According to r2SCAN, Ti4AgIn (space group Cmmm) has a shear modulus G of 38 GPa and a Young modulus of 103 GPa.